First-principles data

Nb₄CN₃ (Pmn2₁) / PBE / calculated density 8.160 g/cm^3 / mean nearest-neighbour distance 2.203 Å / a-axis lattice constant 3.013 Å / cell length b 11.03 Å / c lattice constant 5.212 Å
Te₃MoO₁₂ (Im3̄m) / PBEsol / calculated density 5.153 g/cm^3
VReSTe₃ (P3m1) / PBE+D3(BJ) / calculated density 8.536 g/cm^3 / mean nearest-neighbour distance 2.581 Å / a-axis lattice constant 3.389 Å / c lattice constant 12.75 Å / mean distance d_avg of the 6 nearest atoms from the V site 2.515 Å
Ge₄InBi₃Te₁₀ (Pm) / r²SCAN / calculated density 6.417 g/cm^3 / mean nearest-neighbour distance 2.834 Å / a-axis lattice constant 9.829 Å / cell length b 6.049 Å / c lattice constant 10.06 Å / lattice angle β of the conventional cell 93.29 °
SnGe₂O₆ (C2) / PBEsol / calculated density 4.525 g/cm^3 / mean nearest-neighbour distance 1.775 Å / a-axis lattice constant 9.100 Å / cell length b 4.943 Å / c lattice constant 5.874 Å / lattice angle β of the conventional cell 90.12 °
alpha-Ti / r²SCAN / calculated density 4.595 g/cm^3 / mean nearest-neighbour distance 2.871 Å / a-axis lattice constant 2.936 Å / c lattice constant 4.635 Å / shortest Ti–X distance (X any atom) 2.871 Å [measured: density 4.508 g/cm³ (α (hcp), 298 K), a = 2.95, c = 4.684 Å (α, hP2, 298 K)]
CdMgW₂O₈ (P2) / LDA / calculated density 7.649 g/cm^3 / mean nearest-neighbour distance 1.888 Å / a-axis lattice constant 4.801 Å / cell length b 5.739 Å / c lattice constant 4.983 Å / lattice angle β of the conventional cell 91.01 °
CdSnCuO₃ (P4mm) / PBE+D3(BJ) / calculated density 6.931 g/cm^3 / mean nearest-neighbour distance 2.097 Å / a-axis lattice constant 3.888 Å / c lattice constant 10.86 Å / mean distance d_avg of the 4 nearest atoms from the Cu site 1.956 Å
A7 Sb / LDA / calculated density 6.978 g/cm^3 / mean nearest-neighbour distance 2.899 Å / a-axis lattice constant 4.283 Å / c lattice constant 10.94 Å / mean distance d_avg of the 6 nearest atoms from the Sb site 3.083 Å [measured: density 6.69 g/cm³ (hexagonal, 293 K), a = 4.307, c = 11.273 Å (trigonal)]
Si₃As₄ (I4̄3d) / PBEsol / calculated density 4.450 g/cm^3 / mean nearest-neighbour distance 2.394 Å / a-axis lattice constant 8.306 Å / mean distance d_avg of the 3 nearest atoms from the As site 2.394 Å
antiperovskite Mn₃AlN / PBEsol / calculated density 6.626 g/cm^3 / mean nearest-neighbour distance 2.015 Å / a-axis lattice constant 3.722 Å / mean distance d_avg of the 12 nearest atoms from the Al site 2.632 Å [measured: a = 3.854 Å (polycrystal, 298 K, XRD)]
ZrGe3O8 (Cmmm) / PBEsol / calculated density 5.888 g/cm^3 / mean nearest-neighbour distance 1.917 Å / a-axis lattice constant 6.349 Å / cell length b 6.491 Å / c lattice constant 5.983 Å / mean distance d_avg of the 6 nearest atoms from the Ge site 1.919 Å